| compound | symmetry | system | theory | remark | result |
|---|---|---|---|---|---|
| Pd diffusion along the Σ3 (111)[1-10] symmetric tilt grain boundary in fcc Cu | - | - | PBEsol | the same calculation in r2SCAN missed its lab check | sum of migration energy along [1-10] and any defect formation energy 2.14 eV; sum of migration energy along [11-2] and any defect formation energy 2.14 eV; activation energy in the easiest direction minus the bulk value -0.06 eV; activation energy in the easiest direction minus the bulk value, plus the segregation energy -0.05 eV |
| RuO2 | P42/mnm | cleavage on the (001) plane, rutile-type structure, cut between atomic planes 1.55 Å apart, with Ru and O outermost on both sides | r2SCAN | not checked against measurements | relaxed work of separation W_sep in the 1×1 surface cell (both surfaces combined) 3.98 J m-2 |
| ring-opening reaction of cyclo[CCCHCH2CHCCHCH]* to adsorbed CCHCH2CHCCHCHC over Pt(111) | - | - | rev-vdW-DF2 | - | r‡(C–C), breaking bond 1.98 Å; abs(ν_imag) at the TS, rigid slab 550 cm-1; q_Bader(ads) at the TS -0.24 e; ΔZPE‡ (forward) -0.06 eV |
| free-standing θ-Al2O3(001) slab (C2/m) with 6 cation layers | - | 11.8 x 2.9 x 5.6 Å reference cell for hkl, uncovered surfaces | r2SCAN+rVV10 | not checked against measurements; the k-mesh can miss a band edge | average ionization potential of the two surfaces 8.63 eV; electron affinity E_vac − E_C (avg. of both sides) 4.70 eV; calculated electronic band gap (counting any surface states) 3.93 eV |
| monoclinic HfO2 | P21/c | Ba on Hf's site next to Ta on Hf's site, charge 0, spin 1/2, about C1 symmetry, nucleus: Hf with 7 O at 2.03 to 2.23 Å, 2.16 Å from the atom with the most spin | PBEsol on HSE06 geometries | this charge is never the stable one | local spin population from Voronoi analysis -0.005 electrons |
| low-density a-InGaZnO4 (ρ = 5.24 g/cm³) | - | Zn atom (neighbours O at 1.95, 1.99 and 2.03 Å; H at 1.65 Å; nearest metal Ga at 2.74 Å; 1.65 Å from the defect) at an O vacancy with one H 2.1 Å away (charge -1; as H on metal; the missing O was bonded to 2 Ga and 1 Zn; the metals nearest to the vacant site are Ga at 1.4 Å, Ga at 1.4 Å, Zn at 1.9 Å, Ga at 3.8 Å and In at 3.8 Å) | r2SCAN | not checked against measurements; a learned potential made the glass; metals trap two of the electrons, and in HSE06 such forms are almost never as stable as charge +1; without the cell's charged background, about 0.2 eV higher per unit of positive charge; with the core hole its sign may differ | initial-state Zn 1s binding energy relative to the average for zinc in the defect-free film 0.47 eV; initial-state Zn 1s core-level binding energy shift relative to the same atom in the defect-free structure 0.26 eV |
| a-InGaZnO (In:Ga:Zn = 1:3:6) | - | O atom (neighbours Ga at 1.81 Å (which has 4 O), Zn at 1.92 Å (5 O), Zn at 1.94 Å (4 O)), defect-free, melt-quenched sample 6, broadened by 1 eV, energy scale aligned to the experimental peak of ZnO | LAK with a full core hole on r2SCAN geometries | such values missed their lab check; a learned potential made the glass | O K-edge XANES onset energy at σ = 0.25 Mb 532.12 eV; O K-edge XAS centroid (528–548 eV) 538.69 eV; X-ray absorption peak energy E_p (O K edge, 1st of 3 peaks) 534.8 eV; absorption peak position E_peak at the O K edge (peak 2 of 3) 536.9 eV; O K-edge absorption peak energy (3rd of 3 peaks) 542.9 eV |
| 4H-SiC | P63mc | platinum-for-silicon substitution, 4H polytype, charge -1, spin 3/2, on the hexagonal site of Si, about C3v symmetry, nucleus: C with 3 Si at 1.84 Å and 1 Pt at 2.07 Å, 2.07 Å from the atom with the most spin, mean of 3 alike | r2SCAN on HSE06 geometries | - | local spin population from Voronoi analysis 0.283 electrons |
| CH3OH on the Hf/N-terminated (100) surface of HfN | - | - | optB88-vdW//rev-vdW-DF2 | the same calculation in rev-vdW-DF2 missed its lab check | ΔE_ads (negative for stable adsorption) -0.96 eV; E_form (ref. CH4(g), H2O(g), H2(g)) 0.19 eV |
| NH2NH adsorbed on the Ru(10-15) surface with 1.8 preadsorbed EtCp ligands per nm² | - | supercell area of 1.69 nm² | rev-vdW-DF2 | this method missed its lab check on clean surfaces | formation energy relative to NH3(g) and H2(g) 0.13 eV |
| β-Si3N4(0001) (NH2: 6.0 nm⁻², NH: 6.0 nm⁻²) | - | band of the symmetric N-H stretch of weakly hydrogen-bonded NH2 bonded to Hf and Si (the lower in wavenumber of 2 such; one mode per cell) at the reacting site before the step N-HfCl(NH2)2* + NH3 → N-Hf(NH2)3* + HCl (earlier: HfCl4 binds at N-H and loses Cl as HCl, then NH3 replaces the grafted group's Cl with NH2, releasing HCl (twice)), 1.5 nm² surface cell | rev-vdW-DF2 | such values missed their lab check in r2SCAN+rVV10 | harmonic normal-mode frequency 3274 cm-1 |
| rutile GeO2 | P42/mnm | W migration by the vacancy mechanism, path: the lowest for long-range travel along one line, on Ge's site, paired with a vacancy of Ge, charge -2 | r2SCAN | not checked against measurements | E_m 4.62 eV; migration volume (positive if pressure raises the barrier) 7.7 Å³; biaxial strain sensitivity of the activation energy for migration, (001) plane, tension positive -136 meV/%; change in migration barrier per unit tensile strain, uniaxial stress along [100] -36 meV/% |